Computed values

Task: estimate the LDA result for Y3ScB8 (No. 191) (remark: doubtful: it includes the strain energy of another functional's geometry).
Answer: energy of mixing from YB2 and ScB2 in the P6/mmm structure 21.48 meV/atom